First-principles data

Crystal, Space group, System, Functional, Remark, ΔE (vs. P31c phase) [meV atom⁻¹]
beta-silicon nitride, "P63/m, #176", starting from the P63 structure, MACE-MPA-0 (machine-learned potential), -, -6.05
Ge3N4 (germanium nitride), "I-43d, #220", -, GGA-PBEsol, doubtful: it includes the strain energy of another functional's geometry, 50.85